Simulation summary

Br2 O1 W1 (C2/m, monoclinic) / optB86b-vdW / energy of formation: -1.10 eV/atom; vs measured: Br2 O1 W1 (phase not stated): formation enthalpy = -557.3 kJ/mol (single crystal)
Bi1 Cs1 Pb1 Se3 (P3m1, trigonal), no spin / r2SCAN+rVV10 / energy of formation: -0.83 eV/atom
Ac2 F2 Ge1 (P3̄m1, trigonal) / DFT-r2SCAN / energy of formation: -2.77 eV/atom
Pt4 Th3 (R3̄, rhombohedral) / DFT-r2SCAN / energy of formation: -1.31 eV/atom
In2 K1 Sn2 (I4/mmm, tetragonal) / DFT-r2SCAN / energy of formation: -0.21 eV/atom
Li2MgPd3 (P-3m1) / DFT-r2SCAN / energy of formation: -0.40 eV/atom
N2 Th1 Zn1 (P6₃/mmc, hexagonal) / DFT-r2SCAN / energy of formation: -1.12 eV/atom
K1 Sc1 Se2 (R3̄m, rhombohedral) / r2SCAN+rVV10 / energy of formation: -1.89 eV/atom
Ba1 F6 Pb1 (Cmme, orthorhombic) / r2SCAN+rVV10 / energy of formation: -2.99 eV/atom
F2 I1 Li1 O2 (P2₁, monoclinic) / r2SCAN+rVV10 / energy of formation: -1.54 eV/atom
ordered Ba₂Hg₀.₅Zn₀.₅As₂ (I222, orthorhombic) / r2SCAN+rVV10 / energy of formation: -1.10 eV/atom
B2 Cd1 Cu2 O6 (P2₁/c, monoclinic) / DFT-r2SCAN / energy of formation: -1.69 eV/atom
Hf1 Re2 (Fd3̄m, cubic) / DFT-r2SCAN / energy of formation: -0.40 eV/atom
Bi2 Li2 Zr1 (P3̄m1, trigonal) / r2SCAN+rVV10 / energy of formation: -0.49 eV/atom
RbTlO2 (R-3m) / DFT-HSE06 / energy of formation: -0.90 eV/atom
O3 Pb1 Ra1 (Pm3̄m, cubic) / r2SCAN+rVV10 / energy of formation: -1.93 eV/atom
V3Fe3H (P4/mmm) / DFT-r2SCAN / energy of formation: -0.11 eV/atom
CaSi2H4I2 (C2/m) / rev-vdW-DF2 / energy of formation: -0.51 eV/atom
Cs2LiVS4 (Fddd) / DFT-r2SCAN / energy of formation: -1.40 eV/atom
Cu4 Mg1 Yb1 (F4̄3m, cubic) / DFT-r2SCAN / energy of formation: -0.20 eV/atom
Pd2 Ru1 (Immm, orthorhombic) / DFT-PBEsol / energy of formation: 0.19 eV/atom
Nb5 Pt3 (Pmn2₁, orthorhombic) / DFT-r2SCAN / energy of formation: -0.51 eV/atom
LaYS3 (R3c) / DFT-r2SCAN / energy of formation: -2.42 eV/atom
C1 Os7 Tc2 (P6₃/mmc, hexagonal) / DFT-r2SCAN / energy of formation: 0.10 eV/atom
LuGaSe2 (R3m) / DFT-r2SCAN / energy of formation: -1.32 eV/atom
CsPb2Cl4F (I4/mcm) / r2SCAN+rVV10 / energy of formation: -1.84 eV/atom
Cl12 Sr1 Ta2 (I4̄2d, tetragonal) / r2SCAN+rVV10 / energy of formation: -1.91 eV/atom
As1 Ru1 V1 (F4̄3m, cubic) / DFT-PBEsol / energy of formation: -0.35 eV/atom
La1 Lu1 N6 W2 (Pc, monoclinic) / r2SCAN+rVV10 / energy of formation: -1.23 eV/atom
ordered LiI₀.₅Br₀.₅ (P4/nmm, tetragonal) / r2SCAN+D4 / energy of formation: -1.54 eV/atom
B2 Be1 O6 Th1 (C2/c, monoclinic) / DFT-r2SCAN / energy of formation: -3.17 eV/atom
F4 K3 Tl1 (I4/mmm, tetragonal) / DFT-r2SCAN / energy of formation: -2.65 eV/atom